Computed values

Within rev-vdW-DF2, a lone Nb adatom on an octahedrally coordinated (1T) SnS2 monolayer (including any reaction with the surface) (remark: the same calculation in r2SCAN+rVV10 missed its lab check; it reacts with the surface, and a lower structure may well be missing; the program warned about an electronic state) is found to have a binding energy against the free atom (positive if bound) of 6.72 eV.
Within RPBE, Sn/Ag(111) (single adatom) (unreacted with the surface) (remark: the same calculation in r2SCAN+rVV10 missed its lab check) is found to have a binding energy against the free atom (positive if bound) of 2.24 eV.
a single Bi atom adsorbed on 4H-SiC(0001) whose top-layer Si atoms each carry one H (unreacted with the surface) was studied in rev-vdW-DF2 (remark: the same calculation in r2SCAN+rVV10 missed its lab check; rests on an intact structure that is metastable against reacting with the surface), where its binding energy against the free atom (positive if bound) equals 0.17 eV.
a single Zn adatom on a free monolayer of MoS2, with one top S in 16 missing (unreacted with the surface) was studied in r2SCAN+rVV10 (remark: this method missed its lab check), where its binding energy against the free atom (positive if bound) equals 1.09 eV.
a single Fe adatom on hydroxylated monoclinic HfO2(-111), with 2.3 terminal OH and 2.3 bridging OH per nm² (unreacted with the surface) was studied in HSE06+D3(BJ)//r2SCAN+rVV10 (remark: the same calculation in r2SCAN+rVV10 missed its lab check), where its binding energy against the free atom (positive if bound) equals 1.62 eV.
a single Co adatom on Si(100)-(2×1), with one OH and one H on each dimer, and every OH on the same side of the row (including any reaction with the surface) was studied in DFT-PBEsol (remark: the same calculation in r2SCAN+rVV10 missed its lab check; an atom lies within the surface; it reacts with the surface, and a lower structure may well be missing), where its binding energy against the free atom (positive if bound) equals 5.16 eV.
a single Ti adatom on monolayer MoSe2 (unreacted with the surface) was studied in HSE06+D3(BJ)//r2SCAN+rVV10 (remark: the same calculation in r2SCAN+rVV10 missed its lab check), where its binding energy against the free atom (positive if bound) equals 2.03 eV.